Calculated properties

Compound; Symmetry; Method; Result
La₂HgThO₆; R3̄m, rhombohedral; r2SCAN; formation energy -3.2 eV per atom
Na₄RuSi; P4/nmm, tetragonal; r2SCAN; volume 29 Å³ per atom